First-principles data

yttrium indium gallium oxide (Y₂InGaO₆) in No. 164 / MACE-MPA-0 (machine-learned potential) / lowest q = 0 optical phonon frequency ν_opt (minus sign if imaginary): -179.7 cm-1
Sc3LuN in Pm-3m, on the lattice of Sc3InN / PBEsol / lowest q = 0 optical phonon frequency ν_opt (minus sign if imaginary): 151.2 cm-1
alpha-Mg₃Bi₂ in No. 164 / LDA / lowest q = 0 optical phonon frequency ν_opt (minus sign if imaginary): 54.63 cm-1
molybdenum tin sulfide (Mo₃SnS₈) in No. 187 / PBE+D3(BJ) / lowest q = 0 optical phonon frequency ν_opt (minus sign if imaginary): 19.99 cm-1
lithium oxide (Li₂O) in No. 224 / LDA+U / lowest q = 0 optical phonon frequency ν_opt (minus sign if imaginary): -115.3 cm-1
TiMo intermetallic in No. 65, -1.6% uniaxial strain along [010] / PBE / lowest q = 0 optical phonon frequency ν_opt (minus sign if imaginary): 164.8 cm-1
WMoS₂Se₂ in No. 187, -0.5% biaxial strain in the (0001) plane / PBE+D3(BJ) / lowest q = 0 optical phonon frequency ν_opt (minus sign if imaginary): 30.41 cm-1
Cd₂SSe in No. 115, -1.5% biaxial strain in the (001) plane / vdW-DF-cx / lowest q = 0 optical phonon frequency ν_opt (minus sign if imaginary): 40.67 cm-1
w-BN in No. 186, -3% biaxial strain in the (10-10) plane / r2SCAN / lowest q = 0 optical phonon frequency ν_opt (minus sign if imaginary): 488.1 cm-1
Ti₂CdPb intermetallic in No. 47, -1.5% biaxial strain in the (001) plane / PBE / lowest q = 0 optical phonon frequency ν_opt (minus sign if imaginary): 71.37 cm-1
magnesium hafnium oxide (MgHfO₃) in No. 99 / SevenNet-0 (machine-learned potential) / lowest q = 0 optical phonon frequency ν_opt (minus sign if imaginary): 58.54 cm-1
hafnium zirconium oxide (HfZr₃O₈) in No. 21 / LDA / lowest q = 0 optical phonon frequency ν_opt (minus sign if imaginary): 112.2 cm-1 / mean high-frequency relative permittivity: 4.397 / orientationally averaged refractive index in the long-wavelength limit: 2.097
Mg2SO in P4/mmm, -1% biaxial strain in the (001) plane / PBEsol / lowest q = 0 optical phonon frequency ν_opt (minus sign if imaginary): -207.0 cm-1 / mean high-frequency relative permittivity: 4.567
Au₆CTe in No. 187 / PET-OMat-S (machine-learned potential) / lowest q = 0 optical phonon frequency ν_opt (minus sign if imaginary): -295.0 cm-1
Hf₂SSe₃ in No. 156, +2% biaxial strain in the (0001) plane, other dimensions held / PBE+D3(BJ) / lowest q = 0 optical phonon frequency ν_opt (minus sign if imaginary): 21.36 cm-1
Al3InN4 in Pm-3m / LDA / lowest q = 0 optical phonon frequency ν_opt (minus sign if imaginary): 189.9 cm-1
barium zirconium tin oxide (Ba₄ZrSnO₈) in No. 12 / SevenNet-0 (machine-learned potential) / lowest q = 0 optical phonon frequency ν_opt (minus sign if imaginary): 68.54 cm-1
GeHf2O6 in C222 / MACE-MPA-0 (machine-learned potential) / lowest q = 0 optical phonon frequency ν_opt (minus sign if imaginary): -65.80 cm-1
Al₃PAs₂ in No. 156 / PET-OMAD-S (machine-learned potential) / lowest q = 0 optical phonon frequency ν_opt (minus sign if imaginary): 60.20 cm-1
α-SrSi₂, +0.75% biaxial strain in the (001) plane / SevenNet-0 (machine-learned potential) / lowest q = 0 optical phonon frequency ν_opt (minus sign if imaginary): 36.40 cm-1
potassium iodide (KI), sheet / LDA / lowest q = 0 optical phonon frequency ν_opt (minus sign if imaginary): 24.99 cm-1
CuZn2GaS4 in I-42m, +1.5% uniaxial strain along [001], other dimensions held / PBEsol / lowest q = 0 optical phonon frequency ν_opt (minus sign if imaginary): 89.32 cm-1
InBP₂ in No. 160 / LDA / lowest q = 0 optical phonon frequency ν_opt (minus sign if imaginary): 86.58 cm-1
Ga₄P₃As in No. 38 / r2SCAN / lowest q = 0 optical phonon frequency ν_opt (minus sign if imaginary): 72.81 cm-1 / mean high-frequency relative permittivity: 9.819 / orientationally averaged refractive index in the long-wavelength limit: 3.134
zinc-blende InSb in F-43m, -1.5% biaxial strain in the (001) plane / LDA / lowest q = 0 optical phonon frequency ν_opt (minus sign if imaginary): 181.1 cm-1
TiHfCN in No. 123 / PBE / lowest q = 0 optical phonon frequency ν_opt (minus sign if imaginary): 218.0 cm-1
ferroelectric orthorhombic ZrO₂, +1% biaxial strain in the (001) plane, other dimensions held / rigid-ion Morse (force field) / lowest q = 0 optical phonon frequency ν_opt (minus sign if imaginary): 181.0 cm-1
lithium hydride (LiH) in No. 225, +3% uniaxial strain along [110], other dimensions held / r2SCAN / lowest q = 0 optical phonon frequency ν_opt (minus sign if imaginary): 544.9 cm-1
InPS₄ in No. 82, -1.5% biaxial strain in the (100) plane / PBEsol / lowest q = 0 optical phonon frequency ν_opt (minus sign if imaginary): 79.66 cm-1 / mean high-frequency relative permittivity: 6.148 / orientationally averaged refractive index in the long-wavelength limit: 2.480 [experiment: unstrained InPS4 (I-4): refractive index 2.3784 (at 577 nm, in the basal plane)]
gallium aluminum antimonide (GaAl₂Sb₃) in No. 156, at 2 GPa / PET-OMat-S (machine-learned potential) / lowest q = 0 optical phonon frequency ν_opt (minus sign if imaginary): 40.58 cm-1
NiAg intermetallic in No. 123 / PBE / lowest q = 0 optical phonon frequency ν_opt (minus sign if imaginary): 157.2 cm-1
marcasite-type RuSb₂ in No. 58, -1.2% biaxial strain in the (001) plane / vdW-DF-C09 / lowest q = 0 optical phonon frequency ν_opt (minus sign if imaginary): 89.44 cm-1